Computed values

1. Sn3PtIr2La3 (space group No. 157), Ga on the Sn site (Ga_Sn), 1 out of 9: PET-MAD-S 1.6 (machine-learned potential) energy of substitution 0.21 eV